Calculated properties

compound, space group, theory, calculated direct band gap [eV], calculated Eg (with SOC) [eV]
Be2MgN2, "P-3m1, trigonal", HSE06 hybrid DFT, 6.56, 5.39